Simulation summary

α-cristobalite SiO2(101) with 4.9 single silanols per nm², loss peak (mostly the O-H stretch of weakly hydrogen-bonded OH bonded to Si; the higher in wavenumber of 2 such) in the infrared difference spectrum (after less before, reacting groups only, field normal to the surface, 20 cm-1 line width) of the step O-HfBr3* + NH3 → O-HfBr2(NH2)* + HBr (earlier: HfBr4 binds at O-H and loses Br as HBr), 1.6 nm² cell / r²SCAN+rVV10 (remark: such values missed their lab check in r2SCAN+rVV10; the product may have lower forms) / ν̃_harm: 3779 1/cm